Calculated properties

compound  case  method  remark  result
hexagonal ZnO (P63mc) in which B substitutes for 1.39% of the Zn (dopant concentration 5.9×10²⁰ cm⁻³)  periodically repeated neutral dopants, lattice constants fixed at the undoped r2SCAN values, no SOC  TASK on r²SCAN geometries  not checked against measurements  rms electron–impurity matrix element times supercell volume at momentum transfer 0.40 Å⁻¹, 0.54 eV from the band edge 84 eV Å³
InGaZnO4 (R3m) with Sc on 11.1% of the Ga sites (1.4×10²¹ cm⁻³)  crystal with Ga and Zn in separate layers, periodic array of neutral dopants, at the undoped r2SCAN lattice, no spin-orbit coupling  TASK on r²SCAN geometries  not checked against measurements  rms electron–impurity matrix element times supercell volume at momentum transfer 0.73 Å⁻¹, 1.51 eV from the band edge 66 eV Å³
diamond (Fd-3m structure) in which silicon substitutes for 0.781% of the carbon atoms (1.4×10²¹ impurities per cubic centimeter)  periodically repeated neutral dopants, lattice constants fixed at the undoped r2SCAN values, no SOC  TASK on r²SCAN geometries  not checked against measurements  rms electron–impurity matrix element times supercell volume at momentum transfer 0.88 Å⁻¹, 0.00 eV from the band edge 22 eV Å³
GaSb (F-43m) with P on 3.12% of the Sb sites (5.5×10²⁰ cm⁻³)  periodic array of neutral dopants, at the undoped r2SCAN+rVV10 lattice, no spin-orbit coupling  LAK on r²SCAN geometries  not checked against measurements  rms electron–impurity matrix element times supercell volume at momentum transfer 0.89 Å⁻¹, 0.14 eV from the band edge 110 eV Å³
InGaZnO4 (space group R3m) doped with 1.4×10²¹ cm⁻³ Mn on 11.1% of the In sites  non-SOC calculation, crystal with distinct Ga and Zn layers, ordered array of charge-neutral dopants, undoped lattice constants from r2SCAN  TASK on r²SCAN geometries  not checked against measurements  rms electron–impurity matrix element times supercell volume at momentum transfer 0.73 Å⁻¹, 1.51 eV from the band edge 32 eV Å³
Si3Ge (P-4m2) doped to a level of 1.9×10²⁰/cm³ by replacing 0.521% of its Si with P  ordered alloy, q = 0 dopants in a periodic supercell, 4 Si first neighbours, undoped-host r2SCAN lattice parameters, -42m site symmetry, scalar-relativistic  TASK on r²SCAN geometries  not checked against measurements; another form is close in energy, and other methods may prefer it  rms electron–impurity matrix element times supercell volume at momentum transfer 0.40 Å⁻¹, 0.20 eV from the band edge 25 eV Å³